Simulation summary

Calculations on the etch step ClF3(g) → ClF2 (on a further N) + F (on the site's own Si), with none of the surface's bonds parted (the first reaction of ClF3 near the Si-N back bond of (*N)SiF3; once the site has reacted with 2 HF) on amorphous Si3N4 terminated with 4.3 F atoms and 4.3 NH groups per nm² (site Si initially bonded to F (1.57 Å), F (1.58 Å), F (1.58 Å) and N (1.67 Å), 1.16 nm² cell) with r2SCAN+rVV10 (remark: not checked against measurements; its edge-sharing tetrahedra may be unusually reactive; one patch of a glass that a learned potential made; one site of one small amorphous model; the product is barely a minimum; the surface is metastable, as it has a lower form) yield a relative energy of the product (separated reactants = 0) of -1.14 eV.